First-principles data

Formula	Symmetry	Method	Remark	Energy of mixing from In2AlPAs2 and In2AlPSb2 in the Pm structure [meV/atom]
In₄Al₂P₂SbAs₃	Pm	TPSSh	doubtful: it includes the strain energy of another functional's geometry	12.04